## Ga2Ge2Te (I41/amd), (215) surface
r2SCAN meta-GGA results
surface energy: 0.7 J/m²